TiAsSe in Immm, (001) surface, ending in Se over Ti
functional: r²SCAN
work function: 5.59 eV

Ba₂Ir₃O₁₀(0 0 1) slab in C2/m, no. 12, outermost layer half a layer of O, subsurface IrO₂
functional: r²SCAN
work function: 4.90 eV

LaIr₅(0001) slab in P6/mmm, no. 191, outermost layer LaIr₂, subsurface 3 Ir
functional: r²SCAN
work function: 4.17 eV

Th5Bi3 in P63/mcm, (0001) surface, ending in Th3Bi3 over 2 Th
functional: r2SCAN+rVV10
work function: 3.51 eV

V₂CrGe(1 0 0) slab in P4₂/mmc, no. 131, outermost layer half a layer of V, subsurface V₂Ge
functional: r²SCAN
work function: 4.01 eV

A15 Zr₃Sn(2 1 1) slab, outermost layer Zr, subsurface ZrSn
functional: r²SCAN
work function: 3.61 eV

Mg3Ta2Al18 in Fd-3m, (111) surface, ending in 3 Al over 3 Al and 6 Al
functional: r²SCAN
work function: 4.60 eV

TbCu₄Au(1 0 0) slab in F4̄3m, no. 216, outermost layer half a layer of Au, subsurface 2 Cu
functional: r²SCAN
work function: 4.45 eV

La3Ni3Zn in Cmcm, (001) surface, ending in La over Ni
functional: r²SCAN
work function: 2.44 eV

TiCuSn(0001) slab in P6₃mc, no. 186, outermost layer Ti, subsurface Cu
functional: r²SCAN
work function: 3.30 eV

Fe15Ge in Cmmm, (001) surface, ending in Fe3Ge over 4 Fe
functional: r²SCAN
work function: 4.45 eV

Sc₂HfAlC(1 0 1) slab in P4/mmm, no. 123, outermost layer ScAlC, subsurface ScHf
functional: r²SCAN
work function: 3.56 eV

BaCu₂Ga(0001) slab in R3̄m, no. 166, outermost layer half a layer of Ba, subsurface Cu
functional: r²SCAN
work function: 1.99 eV

D022 VPd₃(1 0 1) slab in I4/mmm, no. 139, outermost layer Pd, subsurface Pd and V
functional: r²SCAN
work function: 4.62 eV

Ca2LaAg2Al7 in R-3m, (10-11) surface, ending in Ag over 2 Al
functional: r²SCAN
work function: 4.24 eV

Ba₃Pd₂Sb₄(0 1 0) slab in C2/m, no. 12, outermost layer Ba₃Pd₂Sb₄, subsurface Ba₃Pd₂Sb₄
functional: r2SCAN+rVV10
work function: 3.46 eV

MoMnAs₂(0 0 1) slab in Pmn2₁, no. 31, outermost layer half a layer of As, subsurface Mo
functional: r²SCAN
work function: 4.42 eV

monoclinic perovskite BiMnO₃(1 1 0) slab in C2/c, no. 15, outermost layer Mn, subsurface O
functional: r²SCAN
work function: 2.99 eV

CuAu-I-type MnPt(0 0 1) slab, outermost layer half a layer of Mn, subsurface Pt
functional: r²SCAN
work function: 3.87 eV

SrRuIrAs2 in I-4m2, (101) surface, ending in As over Ir
functional: r²SCAN
work function: 4.27 eV

Nb₂RuPtSn₂(1 0 1) slab in I4̄2d, no. 122, outermost layer half a layer of NbSn, subsurface Pt, NbSn and Ru
functional: r²SCAN
work function: 4.26 eV

C14 TiCr₂(101̄1) slab, outermost layer Cr, subsurface TiCr
functional: r²SCAN
work function: 3.46 eV

Zr₂Co₃Ir(011̄2) slab in R3̄m, no. 166, outermost layer 2 Co, subsurface Zr
functional: r²SCAN
work function: 4.14 eV

Sr₃Ag₂(011̄2) slab in R3̄, no. 148, outermost layer Ag, subsurface Sr
functional: r²SCAN
work function: 2.95 eV